Calculated properties

| Compound | System | Functional | Remark | Result |
|---|---|---|---|---|
| slab model of the orthorhombic Pca21 ZrO2 (001) surface (free-standing, 8 cation layers) | polar axis c, with 2 × (O replaced by 2 F) on each face per 27 Å² cell, faces named by its polarization as cut | one-shot HSE06 on r²SCAN+rVV10 orbitals and geometries | not checked against measurements; the film left that phase as it relaxed, and what it became depends on the search; the k-mesh can miss a band edge | ionisation energy E_I on the P+ side 8.63 eV; ionization potential of the negatively polarized surface 8.62 eV; electron affinity E_vac − E_C on the side with positive bound polarization charge 3.00 eV; electron affinity of the negative polar surface 2.99 eV; calculated band gap E_g (counting any surface states) 5.63 eV |
| a free-standing (100) film of 6 cation layers cut from monoclinic (P21/c) Hf0.5Zr0.5O2 | Hf and Zr in alternate planes, with 3 H2O taken up on each face per 27 Å² cell | one-shot HSE06 on r²SCAN+rVV10 orbitals and geometries | this method missed its lab check; some molecules are loosely bound and turn easily; sensitive to the arrangement of H; the k-mesh can miss a band edge | IE from the bulk valence band edge (two-face mean) 7.25 eV |
| m-HfO2 (010) slab in vacuum (P21/c, 6 cation layers) | with 2 × (O added as a peroxide) on each face per 26 Å² cell | HSE06 on r²SCAN+rVV10 geometries | this method missed its lab check; the k-mesh can miss a band edge | IE from the bulk valence band edge (two-face mean) 8.96 eV |
| free-standing (001)-oriented anatase TiO2 film (I41/amd, 2 cation layers thick) | bare | HSE06 on r²SCAN+rVV10 geometries | not checked against measurements; the k-mesh can miss a band edge | ionization energy averaged over both surfaces 7.66 eV; EA (average of both surfaces) 3.39 eV; calculated band gap E_g (counting any surface states) 4.26 eV |
| substrate-free HfO2 film 6 cation layers thick, cut parallel to the (101) plane of the tetragonal P42/nmc crystal | indexed on a 3.6 × 3.6 × 5.2 Å cell, bare, doped with 1 La for Hf and 1 interstitial H per 45 Å² cell, dopants in the outermost cation layer | one-shot HSE06 on r²SCAN+rVV10 orbitals and geometries | not checked against measurements; the doped film is only metastable; the k-mesh can miss a band edge | ionisation energy I for the face near the dopant sites 6.61 eV; ionization energy at the surface far from the dopants 7.91 eV; electron affinity E_ea of the film face nearer the dopant atoms 0.85 eV; far-side electron affinity 2.14 eV; calculated band gap E_g (counting any surface states) 5.77 eV |
| unsupported w-AlN(11-20) film (P6_3mc, 10 cation layers) | with 1 NH3 taken up on each face per 27 Å² cell | r²SCAN+rVV10 | the same calculation in HSE06 missed its lab check; sensitive to the arrangement of H; the k-mesh can miss a band edge | IE from the bulk valence band edge (two-face mean) 5.94 eV |
| freestanding MgO thin film with (100) surfaces and 8 cation layers derived from the Fm-3m rocksalt structure | 2×2 cell, with 1 H2O taken up on each face per 35 Å² cell | one-shot HSE06 on r²SCAN+rVV10 orbitals and geometries | not checked against measurements; sensitive to the arrangement of H; the k-mesh can miss a band edge | ionization energy averaged over both surfaces 6.35 eV; EA (average of both surfaces) 1.35 eV; calculated band gap E_g (counting any surface states) 5.00 eV |
| β-Ga2O3(100) slab in vacuum (6 cation layers, bulk space group C2/m) | indexed on a 12.2 × 3.0 × 5.8 Å cell, 2×1 cell, with 1 × (3 O replaced by 2 N) on each face per 35 Å² cell | one-shot HSE06 on r²SCAN+rVV10 orbitals and geometries | this method missed its lab check; the k-mesh can miss a band edge | IE from the bulk valence band edge (two-face mean) 8.93 eV |
| substrate-free ZrO2 film 6 cation layers thick, cut parallel to the (101) plane of the tetragonal P42/nmc crystal | indexed on a 3.6 × 3.6 × 5.2 Å cell, bare, doped with 1 Sr for Zr and 1 O vacancy per 45 Å² cell, dopants in the middle layers | one-shot HSE06 on r²SCAN+rVV10 orbitals and geometries | not checked against measurements; the doped film is only metastable; the k-mesh can miss a band edge | E_vac − E_VBM at the surface with the higher E_vac 7.91 eV; E_vac − E_VBM at the surface with the lower E_vac 7.76 eV; higher-vacuum-level-side electron affinity 2.34 eV; electron affinity χ at the face with the lower vacuum level 2.19 eV; calculated band gap E_g (counting any surface states) 5.57 eV |
| a free-standing (100) film of 6 cation layers cut from polar orthorhombic (Pca21) Hf0.5Zr0.5O2 | polar axis c, Hf and Zr in alternate planes, 1×2 cell, bare, doped with 1 Ti for Hf per 51 Å² cell, dopants in the second cation layer at the face with the lower vacuum level before doping | r²SCAN+rVV10 | not checked against measurements; the k-mesh can miss a band edge | ionisation energy (face with the higher vacuum level before doping) 7.58 eV; ionisation energy (face with the lower vacuum level before doping) 7.43 eV; electron affinity (face with the higher vacuum level before doping) 4.36 eV; electron affinity (face with the lower vacuum level before doping) 4.21 eV; calculated band gap E_g (counting any surface states) 3.22 eV |
| free-standing (01-11) film of 6 cation layers cut from hexagonal (P-3m1) La2O3 | indexed on a 3.9 × 3.9 × 6.1 Å cell, 2×1 cell, with 1 NH3 taken up on each face per 55 Å² cell | r²SCAN+rVV10 | not checked against measurements; sensitive to the arrangement of H; the k-mesh can miss a band edge | ionization energy averaged over both surfaces 4.80 eV; EA (average of both surfaces) 1.16 eV; calculated band gap E_g (counting any surface states) 3.64 eV |
| a free-standing (0001) film of 7 cation layers cut from α (corundum, R-3c) Al2O3 | indexed on a 4.8 × 4.8 × 13.0 Å cell, 2×2 cell, bare, doped with 1 Y for Al per 78 Å² cell, dopants in the middle layers | one-shot HSE06 on r²SCAN+rVV10 orbitals and geometries | not checked against measurements; the k-mesh can miss a band edge | E_vac − E_VBM at the surface with the higher E_vac 7.51 eV; E_vac − E_VBM at the surface with the lower E_vac 7.13 eV; higher-vacuum-level-side electron affinity 1.56 eV; electron affinity χ at the face with the lower vacuum level 1.18 eV; calculated band gap E_g (counting any surface states) 5.95 eV |
| m-HfO2 (001) slab in vacuum (P21/c, 6 cation layers) | 2×1 cell, bare, doped with 2 Al for Hf and 1 O vacancy per 53 Å² cell, dopants in the middle layers | r²SCAN+rVV10 | not checked against measurements; the k-mesh can miss a band edge | E_vac − E_VBM at the surface with the higher E_vac 7.42 eV; E_vac − E_VBM at the surface with the lower E_vac 7.20 eV; higher-vacuum-level-side electron affinity 3.41 eV; electron affinity χ at the face with the lower vacuum level 3.20 eV; calculated band gap E_g (counting any surface states) 4.00 eV |
| unsupported w-ZnO(10-10) film (P6_3mc, 6 cation layers) | 2×1 cell, with 1 × (O replaced by 2 Cl) on each face per 34 Å² cell | one-shot HSE06 on r²SCAN+rVV10 orbitals and geometries | not checked against measurements; the k-mesh can miss a band edge | ionization energy averaged over both surfaces 8.12 eV; EA (average of both surfaces) 5.34 eV; calculated band gap E_g (counting any surface states) 2.78 eV |